First-principles data

When Nb3O24P6Sb (#146) is calculated with DFT-r2SCAN, the elastic constant C11 is 97.1 GPa, the elastic constant C12 is 39.0 GPa, the elastic constant C13 is 37.6 GPa, the elastic constant C33 is 66.2 GPa, the elastic constant C44 is 43.2 GPa and the elastic constant C14 is -15.4 GPa.
We ran HSE06 + spin-orbit coupling on electron carriers in GeH2O4Sr (#122) and found that its Seebeck coefficient (1e+18 cm⁻³ doping, 600 K) is -473 μV K⁻¹, its Seebeck coefficient (1e+19 cm⁻³ doping, 600 K) is -278 μV K⁻¹ and its Seebeck coefficient (1e+20 cm⁻³ doping, 600 K) is -110 μV K⁻¹.
When EuO6RuSr2 (#14) is calculated with DFT-r2SCAN, the rms atomic displacement of strontium per Cartesian direction at 0 K is 0.042 Å, the rms atomic displacement of europium per Cartesian direction at 0 K is 0.030 Å, the rms atomic displacement of ruthenium per Cartesian direction at 0 K is 0.030 Å and the rms atomic displacement of oxygen per Cartesian direction at 0 K is 0.060 Å.
When electron carriers in BaLi2Si (#59) is calculated with r2SCAN + spin-orbit coupling (remark: The undoped crystal's own electrons and holes change the coefficient by 10 μV/K or more up to 10²⁰ per cm³ at 300 K, up to 10²⁰ at 600 K and up to 10²⁰ at 900 K, and the second set's often at heavier doping and lower temperature too. Those values, of which some even have their sign reversed, hang on the overlap, and on giving electrons and holes the same relaxation time. r2SCAN can close a real gap. HSE06 gives these bands no gap), the (PF/τ)_max (300 K) is 2.1 ×10¹⁰ W/(m K² s), the (PF/τ)_max (600 K) is 8.4 ×10¹⁰ W/(m K² s) and the (PF/τ)_max (900 K) is 19 ×10¹⁰ W/(m K² s).